DFT results

We ran r2SCAN meta-GGA on Ga₄Al₂O₉ in #2 and found that its high-frequency dielectric constant ε_∞ (r2SCAN) is 3.48.
We ran r2SCAN meta-GGA on wurtz-stannite Ag₂CdGeS₄ and found that its high-frequency dielectric constant ε_∞ (r2SCAN) is 6.32.
We ran r2SCAN meta-GGA on LaAgZnAs2 in P21/m and found that its high-frequency dielectric constant ε_∞ (r2SCAN) is 15.38.
We ran r2SCAN meta-GGA on spinel ZnIn2O4 in Fd-3m and found that its high-frequency dielectric constant ε_∞ (r2SCAN) is 4.20.
We ran r2SCAN meta-GGA on BiGaS₃ in #11 and found that its high-frequency dielectric constant ε_∞ (r2SCAN) is 6.93.
When cadmium germanium nitride in #33 is calculated with r2SCAN meta-GGA, the high-frequency dielectric constant ε_∞ (r2SCAN) is 6.05.
When In₂GeTe in #122 is calculated with r2SCAN meta-GGA, the high-frequency dielectric constant ε_∞ (r2SCAN) is 14.20.
We ran r2SCAN meta-GGA on BaLaAuS₃ in #63 and found that its high-frequency dielectric constant ε_∞ (r2SCAN) is 6.37.
When Ag₂HgSnSeS₃ in #8 is calculated with r2SCAN meta-GGA, the high-frequency dielectric constant ε_∞ (r2SCAN) is 9.66.
When MgAl2SnN4 in I-42m is calculated with r2SCAN meta-GGA, the high-frequency dielectric constant ε_∞ (r2SCAN) is 4.90.
We ran r2SCAN meta-GGA on sodium hexafluorophosphate in #225 and found that its high-frequency dielectric constant ε_∞ (r2SCAN) is 1.65.
We ran r2SCAN meta-GGA on SiSeS in #14 and found that its high-frequency dielectric constant ε_∞ (r2SCAN) is 4.37.
We ran r2SCAN meta-GGA on ZnBeGe₂N₄ in #31 and found that its high-frequency dielectric constant ε_∞ (r2SCAN) is 5.23.
We ran r2SCAN meta-GGA on Ba₃Si₄P₆ in #11 and found that its high-frequency dielectric constant ε_∞ (r2SCAN) is 8.62.
We ran r2SCAN meta-GGA on MgInAlTe₄ in #82 and found that its high-frequency dielectric constant ε_∞ (r2SCAN) is 6.91.
We ran r2SCAN meta-GGA on BaAg₂GeS₄ in #121 and found that its high-frequency dielectric constant ε_∞ (r2SCAN) is 6.18.
We ran r2SCAN meta-GGA on Cd₅OS₄ in #119 and found that its high-frequency dielectric constant ε_∞ (r2SCAN) is 5.70.
When TeBr in C2/m is calculated with r2SCAN meta-GGA, the high-frequency dielectric constant ε_∞ (r2SCAN) is 9.77.
When Ag3SbSe2S2 in C2 is calculated with r2SCAN meta-GGA, the high-frequency dielectric constant ε_∞ (r2SCAN) is 9.78.
We ran r2SCAN meta-GGA on ZnSnSbP in #9 and found that its high-frequency dielectric constant ε_∞ (r2SCAN) is 14.03.
We ran r2SCAN meta-GGA on GaSe₂ in #14 and found that its high-frequency dielectric constant ε_∞ (r2SCAN) is 6.25.
As measured, MgAl2O4 (Fd-3m) has an electronic permittivity of 3 (square of refractive index). When MgAl2O4 in Cmcm is calculated with r2SCAN meta-GGA, the high-frequency dielectric constant ε_∞ (r2SCAN) is 3.09.
When sulphur in #60 is calculated with r2SCAN meta-GGA, the high-frequency dielectric constant ε_∞ (r2SCAN) is 4.55.
When KCdGeAs₂ in #2 is calculated with r2SCAN meta-GGA, the high-frequency dielectric constant ε_∞ (r2SCAN) is 9.01.
We ran r2SCAN meta-GGA on HgCd₂Se₂S in #36 and found that its high-frequency dielectric constant ε_∞ (r2SCAN) is 7.28.
When CdSiAsP in #24 is calculated with r2SCAN meta-GGA, the high-frequency dielectric constant ε_∞ (r2SCAN) is 10.41.
When K3Cu3P2 in R-3m is calculated with r2SCAN meta-GGA, the high-frequency dielectric constant ε_∞ (r2SCAN) is 6.75.
We ran r2SCAN meta-GGA on LuSnSbO₆ in #149 and found that its high-frequency dielectric constant ε_∞ (r2SCAN) is 4.40.
When Sr₂PdO₃ in #71 is calculated with r2SCAN meta-GGA, the high-frequency dielectric constant ε_∞ (r2SCAN) is 5.08.
In experiments on ZnS (zincblende, F-43m), the electronic permittivity is 5.14. We ran r2SCAN meta-GGA on 2H-zinc(II) sulfide and found that its high-frequency dielectric constant ε_∞ (r2SCAN) is 5.38.
We ran r2SCAN meta-GGA on byströmite (magnesium antimonate) and found that its high-frequency dielectric constant ε_∞ (r2SCAN) is 3.82.
We ran r2SCAN meta-GGA on hydrogen pentasulfide in #15 and found that its high-frequency dielectric constant ε_∞ (r2SCAN) is 3.83.